Computed values

compound; symmetry; theory; reflectance at 450 nm [%]; reflectance at 550 nm [%]; reflectance at 633 nm [%]; reflectance at 650 nm [%]
YC2; C2/m, #12; DFT (r2SCAN); 35; 36; 38; 38